Computed values

[r²SCAN on r²SCAN+rVV10 geometries] amorphous SiO2 with one OH group to six Si (modelled as Si36O75H6), one HF molecule, at one cell's lowest site, centred 2.51 Å from the nearest atom of the undisturbed glass, closest contact H to O 1.81 Å (remark: not checked against measurements; the glass is a bond-switching model): ΔE_sol (free gas → dissolved state, negative if exothermic) = -0.43 eV
[r²SCAN on HSE06 geometries] w-aluminium nitride, complex of an Al vacancy and a N vacancy, charge -1, spin 1/2, about Cs symmetry, nucleus: Al with 3 N at 1.82 to 1.84 Å, 3.37 Å from the atom with the most spin (remark: the isotropic part lacks core polarization): isotropic component of the aluminum-27 hyperfine interaction = 36.0 MHz, ²⁷Al dipolar hyperfine coupling b (A∥ = a_iso + 2b) = 10.2 MHz
[transition-state theory on CCSD(T)//PBE0-D3(BJ)] gas-phase reaction Mo(O)HCl2 → MoOCl + HCl (remark: not checked against measurements; a large T1 diagnostic; the program warned about an electronic state; the products need a change of spin): log10[k∞(200 °C)/s⁻¹] = -13.0, log10[k∞(300 °C)/s⁻¹] = -8.3, log10[k∞(400 °C)/s⁻¹] = -5.0
[RPBE + dilute-defect thermodynamics] Os₂Al₃ (I4/mmm, #139), Al-rich by 0.2 at.% (remark: the same calculation in r2SCAN missed its lab check on diffusion in compounds; a lower path may exist; uses lower magnetic states in which it wasn't relaxed): total effective activation energy Qc for diffusion parallel to the c axis by the Al antisite/vacancy defect pair at 300 °C, sum of formation and migration terms = 3.25 eV, total effective activation energy Qc for diffusion parallel to the c axis by the Os antisite/vacancy defect pair at 300 °C, sum of formation and migration terms = 7.36 eV, effective activation energy for divacancy-mediated diffusion along the c axis at 300 °C (formation + migration) = 6.31 eV, apparent activation energy for diffusion parallel to c by the Al interstitial mechanism at 300 °C, formation and migration energies combined = 6.16 eV, apparent activation energy for diffusion parallel to c by the Os interstitial mechanism at 300 °C, formation and migration energies combined = 7.81 eV
[r²SCAN+rVV10] GaN(101̄0) with each topmost Ga capped by one OH and each topmost N by one H, etch step *Ga + *OH + HF(g) → *Ga-F + H2O(g) (HF turning OH into H2O), periodic slab with a lateral area of 0.99 nm²: calculated HOMO–LUMO gap of the thin slab before the step, including surface states = 2.88 eV, calculated transition-state bandgap of the thin slab with surface states = 2.88 eV, calculated band gap Eg of the thin slab after reaction (surface states included, any gas-phase product removed) = 2.88 eV
[transition-state theory with Eckart tunneling on ωB97M-V//ωB97X-D3(BJ)] SiH₃N(CH₃)₂ + Zn(C₂H₅)₂ → SiH₂(CH₂CH₃)(N(CH₃)₂) + ZnH(C₂H₅) ligand-transfer reaction in the gas phase (remark: not checked against measurements): common logarithm of the limiting high-pressure reaction probability per collision at 100 °C = -19.3, common logarithm of the limiting high-pressure reaction probability per collision at 200 °C = -16.7, common logarithm of the limiting high-pressure reaction probability per collision at 300 °C = -15.1, common logarithm of the limiting high-pressure reaction probability per collision at 400 °C = -13.9
[binary-encounter-Bethe (BEB) theory on Hartree-Fock orbitals with an ωB97M-V threshold] gaseous SiF2(SMe), name: difluoro(methanethiolato)silicon (remark: not checked against measurements): Maxwellian electron-impact ionization rate coefficient at Te = 2 eV = 2.9e-16 m³/s, Maxwellian electron-impact ionization rate coefficient at Te = 3 eV = 2.1e-15 m³/s, Maxwellian electron-impact ionization rate coefficient at Te = 5 eV = 1.3e-14 m³/s, Maxwellian electron-impact ionization rate coefficient at Te = 10 eV = 6.7e-14 m³/s
[r²SCAN+rVV10] S adsorbed on free-standing single-layer h-BN (remark: not checked against measurements): binding energy of the free neutral atom to the sheet (positive if bound) = 0.77 eV
[DFT-PBEsol] wurtzite GaN doped with 8.33% Lu on the cation sites, (0001) film, equibiaxial strain +3%, one SQS realization, cell contents Ga₄₄Lu₄N₄₈ (remark: not checked against measurements): ε11^S (static, ⊥ c) = 11.47, low-frequency dielectric constant for E ∥ c, clamped cell = 12.68
[PBEsol on r²SCAN+rVV10 geometries] vacuum-separated HfO₂ (001) slab containing 12 cation planes and constructed from the non-centrosymmetric orthorhombic structure (space group Pca2_1), polar c axis, F⁻ adsorption on the positive face and F-for-O substitution on the negative face, 1 of each per 26 Å² surface cell (remark: not checked against measurements): specific surface energy (mean of both faces, relative to the crystal and free HF and H2O at 0 K) = 1.12 J m⁻², relative energy ΔE with the bulk m-phase (P21/c) and isolated HF and H₂O at 0 K as reference states = 212.3 meV per cation, bulk energy of the parent phase with respect to monoclinic P21/c bulk = 60.0 meV per cation, vacuum level step across the film (positive-polarization side minus negative-polarization side) = -0.42 eV
[DFT-PBEsol] cluster of 5 Pt atoms on Cu(100), unreacted adsorbed state (remark: the same calculation in r2SCAN+rVV10 missed its lab check; a larger cell may hold a lower, longer shape): energy of the heaped or upright form less the flat-lying form = 1.43 eV
[LAK ΔSCF on r²SCAN geometries] amorphous Al₂O₃ sandwiched between TiN(001) electrodes with 5.2 additional O atoms/nm², added O atom (bonded to 1 Al at 1.87 Å and 2 Ti at 1.88 to 2.10 Å; 2.1 Å into the amorphous Al2O3 from the electrode's outer plane) at interstitial O (2.1 Å into the amorphous Al2O3 from the electrode's outer plane) in a stack (remark: atoms' shifts narrowly missed their lab check; one small model of the interface; the stack has a lower, rebuilt form; includes a wider rearrangement of the stack; atoms move off their sites; the shift's zero is unsure by a few tenths of an eV): ΔBE(O 1s) vs. the defect-free a-Al₂O₃ average at 3–5.5 Å from the metal = 0.10 eV
[DFT (r2SCAN)] amorphous W4N (remark: not checked against measurements; a learned potential made the glass): density = 17.42 g/cm³, rough bulk modulus = 300 GPa
[rev-vdW-DF2//r²SCAN+rVV10] Si(111) with one H on each top Si atom, etch step (*Si)Ge(OH)3 + H2O(g) → *SiH + Ge(OH)4(g) (H2O breaking the last Ge-Si back bond), lateral cell area of 1.15 nm² (remark: r2SCAN+rVV10 missed its lab check on barriers): reaction barrier with respect to the adsorbed reactant = 1.94 eV, transition-state energy relative to the separated reactants = 1.48 eV, Ea,rev (from the adsorbed products) = 1.40 eV
[PW6B95-D3(BJ)//ωB97X-D3(BJ)] gas-phase protolysis Ir(C2H4)2Cp + HI → Ir(C2H4)2I + CpH (remark: the same calculation in ωB97M-V missed its lab check on transition metals' reaction enthalpies): reaction enthalpy ΔHr (298 K) = 90.4 kJ mol⁻¹
[LC-ωPBE-D3(BJ)/SMD//B3LYP-D4] acid hydrolysis of the Ga–As bond in the GaAs cluster model Ga(OH)₂(H₂O)-AsH₂ by aqueous H₃O⁺, 1 M etchant, +3 explicit H2O, hydrolytic cleavage (remark: this method missed its lab check; includes the metal's uptake of water; the metal may hold too few waters): relative Gibbs energy of the pre-reactive complex (25 °C, separated reactants as zero) = -6.7 kJ mol⁻¹, ΔG(TS1) vs. separated reactants (H transfer, 25 °C) = 48.9 kJ mol⁻¹, Gibbs energy of the reaction intermediate referenced to the infinitely separated reactants (bond still intact, nothing newly coordinated to the metal except water, 25 °C) = -0.5 kJ mol⁻¹, Gibbs free energy of the product complex relative to the separated reactants at 25 °C = 0.7 kJ mol⁻¹